First-principles data

crystal  symmetry  functional  remark  energy of formation [eV per atom]
HfScCu2Si2  P2_1/m  r²SCAN  -  -0.66
BaTiAs2O8  C2/m  r²SCAN  -  -2.32
Ba2IrCuZn4  Amm2  PET-MAD-S 1.6 (machine-learned potential)  -  -0.26
CaAgTe2  P4/mmm  SG4  -  -0.67
Zn4SSe3  Pmn21  MS0  doubtful: it includes the strain energy of another functional's geometry  -0.72
Cu2CdGeSe2Te2  Fmm2  DFT-LDA  doubtful: it includes the strain energy of another functional's geometry  -0.08
TiMnFe2Ir2Al2  I-4  PET-OMat-S (machine-learned potential)  -  -0.56
HfZrS2Se2  C2/m  r2SCAN+D3(BJ)  -  -1.72